crystal & symmetry & system & theory & remark & surface energy per unit area [J/m^2] \\
\hline
tetragonal YbPb & #123 & (101)-oriented surface, 5.5 Å film & r2SCAN+D3(BJ) & doubtful: it includes the strain energy of another functional's geometry & 0.79 \\
RhCo2 & P4/nmm & (101) surface, 10.0 Å film & GGA-PBEsol & - & 2.70 \\
corundum-type In$_{2}$O$_{3}$ & - & (11$\bar{2}$0)-oriented surface, 11.0 Å film & GGA-PBEsol & - & 1.37 \\
trigonal KNaPH & #156 & (11$\bar{2}$0)-oriented surface, 9.9 Å film & TM & doubtful: it includes the strain energy of another functional's geometry & 0.48 \\
Mo4AlS8 & I-4m2 & (001) surface, 14.5 Å film & SevenNet-l3i5 (machine-learned potential) & - & 0.44 \\
orthorhombic HfNiGe$_{2}$ & #31 & (100)-oriented surface, 5.8 Å film & r²SCAN & - & 1.38 \\
hexagonal Sc$_{3}$RhNi$_{2}$Sn$_{3}$ & #189 & (10$\bar{1}$0)-oriented surface, 6.3 Å film & r2SCAN+rVV10 & - & 1.83 \\
trigonal SrCaAu$_{2}$Zn$_{2}$ & #164 & (11$\bar{2}$0)-oriented surface, 6.8 Å film & PET-MAD-S 1.6 (machine-learned potential) & - & 0.87 \\
tetragonal Cu$_{2}$InAlS$_{4}$ & #121 & (100)-oriented surface, 5.4 Å film & r²SCAN & - & 0.86 \\
rhombohedral MgHfAs$_{2}$ & #160 & (11$\bar{2}$0)-oriented surface, 9.5 Å film & BEEF-vdW & doubtful: it includes the strain energy of another functional's geometry & 0.99 \\
orthorhombic Pb$_{4}$Se$_{3}$Te & #44 & (100)-oriented surface, 15.5 Å film & LDA & doubtful: it includes the strain energy of another functional's geometry & 0.24 \\
orthorhombic UReB$_{4}$ & #65 & (010)-oriented surface, 13.9 Å film & r2SCAN+SOC & doubtful: it includes the strain energy of another functional's geometry & 2.80 \\
tetragonal ZrTa$_{2}$WC$_{4}$ & #119 & (100)-oriented surface, 11.2 Å film & GGA-PBEsol & - & 1.60 \\
monoclinic Cs$_{2}$NaVO$_{4}$ & #11 & (010)-oriented surface, 12.3 Å film & r²SCAN & - & 0.36 \\
orthorhombic K$_{3}$H$_{2}$F & #71 & (100)-oriented surface, 7.7 Å film & HSE06 & - & 0.33 \\
cubic VRhSb & #216 & (110)-oriented surface, 6.4 Å film & GGA-PBEsol & - & 1.49 \\